Calculated properties

PBEsol+U+V (U and V by linear response) predicts that Ba1 Cl4 Cr1 (space group I4/mcm, no. 140) (element: Cr) has a largest atomic magnetic moment from PBEsol+U+V of 3.46 μB. r2SCAN+rVV10 gives Ag2 Na1 P1 S4 (space group I-42m, no. 121) a density ρ of 3.98 g/cm³, a ΔE vs. competing phases of 7 meV atom⁻¹ and an E_coh per atom of 3.43 eV per atom. r2SCAN+D4 predicts that As1 I3 (space group P-1, no. 2) has a formation enthalpy of -0.2 eV per atom. Experimentally, As1 I3 (R-3) has a formation enthalpy of -0.149 eV/atom (298 K). GGA-PBE predicts that Nb1 Sb2 Ti5 (space group P-4m2, no. 115) has a density ρ of 6.67 g/cm³, a ΔE vs. competing phases of 3 meV atom⁻¹, an E_coh per atom of 5.21 eV per atom and a DOS at E_F of 1.68 per eV per atom. HSE06 gives Au3 K1 Na2 Te3 (space group R-3c, no. 167) a computed electronic band gap of 0.0 eV. HSE06 gives Ag1 Al1 Be1 Te3 (space group Cc, no. 9) a computed electronic band gap of 2.0 eV. r²SCAN gives Co11 Mn3 Si2 (space group Pm-3m, no. 221) a density ρ of 8.01 g/cm³, an E_coh per atom of 4.63 eV per atom and a DOS at E_F of 0.62 per eV per atom. r2SCAN+rVV10 gives Hg1 Na2 Se2 (space group Ibam, no. 72) a formation enthalpy of -0.8 eV per atom.